First-principles data

* rhombohedral Tl2Hf5N3 (thallium hafnium nitride) in R-3m, no. 166: DFT-r2SCAN computed E_gap 0.00 eV
* orthorhombic Na2PdO2 (sodium palladium oxide) in Immm, no. 71: G0W0 with spin-orbit coupling computed E_gap 3.41 eV